Simulation summary

According to r2SCAN on r2SCAN+rVV10 geometries, a Ta atom (in Cl4Ta; bonded to 4 Cl, and to 2 O of the surface) of the adsorbed product of the step O-H* + TaCl5 → O-TaCl4* + HCl on non-crystalline HfO2 carrying 6.7 OH per nm² of surface (at a coverage of 0.84/nm²) (remark: one small patch, and a learned potential made the glass; the product may have lower forms) has a ground-state q_Bader(Ta) of 2.69 e, a net Bader charge of the core-ionized tantalum atom, core-hole charge included of 2.46 e and a gain in QTAIM electron population of the adsorbate due to the core hole (exaggerates the charge transfer) of 0.47.
According to DFT (r2SCAN), vacancy-assisted tantalum migration in V2N [P-31m] (on the V sublattice, in a pair with one V vacancy) has a Bader charge on Ta at the saddle point of 0.90 e, a local magnetic moment on Ta in the transition state of 0.02 μB, a transition-state relaxation volume of 4.7 Å^3 and a nearest tantalum-nitrogen distance at the transition state of 2.05 Å.